Computed values

CoPtGeSi (Pmc21) | DFT-PBEsol | bulk modulus 185 GPa
WZn7 (Fm-3m, no. 225) | DFT-HSE06 | calculated band gap 0.00 eV
BaMgPtGe2 (I-4m2, no. 119) | DFT-PBEsol | energy of formation -0.63 eV/atom
BSi2As (I-42d, no. 122) | DFT-PBEsol | lowest optical phonon at the zone centre (negative if imaginary) 142.9 cm⁻¹